First-principles data

formula  case  method  remark  result
amorphous InGaZnO4 of low density (5.53 g/cm³)  Ga atom (bonded to 4 O; 3.71 Å from the defect) at an O vacancy holding one H (charge +1; as H on metal; the missing O was bonded to 1 Ga and 2 Zn; nearest metals Ga at 1.7 Å, Zn at 1.8 Å, Zn at 2.4 Å, Zn at 3.3 Å and Zn at 3.4 Å)  r²SCAN  not checked against measurements; a learned potential made the glass; without the cell's charged background, about 0.2 eV higher per unit of positive charge; with the core hole its sign may differ  initial-state Ga 1s binding energy relative to the average for gallium in the defect-free film 0.06 eV; initial-state Ga 1s core-level binding energy shift relative to the same atom in the defect-free structure 0.04 eV
C2H2 adsorbed on the α-quartz SiO2 (0001) surface (9.7 geminal silanols nm⁻²)  molecular adsorption, coverage 0.70 nm⁻²  r2SCAN+rVV10  this method missed its lab check  binding energy to the surface (negative if bound) -0.25 eV